DFT results

## Σ3 (112)/[11̄0] STGB in NiAl crystallising in the CsCl type, T = 0 K, tension along the boundary normal with fixed in-plane cell, 44-site bicrystal 4.0 Å wide at its narrowest, 13 Å boundary separation, cutoff 450 eV, ε referenced to the clean bicrystal's length
r²SCAN results
distance between the Ni-Ni neighbours that the load stretches most (at 0% strain): 2.52 Å
radius of the largest void, to the nearest nucleus (at 0% strain): 1.8 Å

## LaF₃(0001), reaction La* + F* + NH3(g) → La(NH2)* + HF(g) at a top La atom (originally bonded to 9 F), simulation cell with a 1.33 nm² cross-section parallel to the surface
ωB97M-V//r²SCAN+rVV10 results
remark: not checked against measurements
reaction energy of the ligand's uptake: 1.51 eV